Calculated properties

La2CsH2S2 [No. 164]; r²SCAN; density: 4.50 g cm⁻³; energy relative to competing phases: 51 meV atom⁻¹; cohesive energy: 4.27 eV per atom; density of states at the Fermi level: 0.17 per eV per atom
Bi2Ca2Ra2O [No. 139]; r2SCAN+rVV10; density: 7.03 g cm⁻³; energy relative to competing phases: -8 meV atom⁻¹; cohesive energy: 3.96 eV per atom
CuNi4Y [No. 191]; r²SCAN; density: 7.97 g cm⁻³; energy relative to competing phases: 1 meV atom⁻¹; cohesive energy: 4.71 eV per atom; density of states at the Fermi level: 0.66 per eV per atom
MoMgO3 [No. 2]; r²SCAN; density: 5.28 g cm⁻³; energy relative to competing phases: 46 meV atom⁻¹; cohesive energy: 5.58 eV per atom